First-principles data

| formula | symmetry | method | calculated band gap E$_{g}$ [eV] |
|---|---|---|---|
| In3GaC6N12 | R3 | HSE06@PBE | 3.22 |